Simulation summary

DFT (PBE) run on MoRe4Al5 in No. 85 finished: magnetization M = 0.00 μB/atom
r2SCAN+rVV10 run on sarcopside-type Ni3(PO4)2 in P21/c finished: magnetization M = 0.00 μB/atom
hybrid DFT (HSE06) run on GdAlWO6 in No. 33 finished: magnetization M = 0.00 μB/atom
DFT (r2SCAN) run on NaYbSi2O6 in C2/c (remark: the magnetic order is undecided) finished: magnetization M = 0.00 μB/atom
DFT (r2SCAN) run on BaSrMn3As4 in No. 44 finished: magnetization M = 0.00 μB/atom
DFT (r2SCAN) run on Ca2CuO2F2 in I4/mmm finished: magnetization M = 0.00 μB/atom
DFT (r2SCAN) run on Zr2MnCo4Sn in R-3m finished: magnetization M = 0.88 μB/atom
r2SCAN+U run on AgMn2F6 in R3 finished: magnetization M = 0.00 μB/atom
rev-vdW-DF2 run on S2Br2 (disulfur dibromide) in No. 41 finished: magnetization M = 0.00 μB/atom
DFT (r2SCAN) run on Sc2Ni3GaSi4 in No. 72 finished: magnetization M = 0.00 μB/atom
DFT (r2SCAN) run on YPdAs in No. 186 finished: magnetization M = 0.00 μB/atom
DFT (r2SCAN) run on Ti3NiSi8 in No. 123 finished: magnetization M = 0.00 μB/atom